| crystal | symmetry | case | functional | N(E) within ~0.4 eV of EF [states/eV per atom] |
|---|---|---|---|---|
| SnNi2BaSb | P4/nmm, #129 | Mg_{Sn} center, 25% Mg | DFT-HSE06 | 0.512 |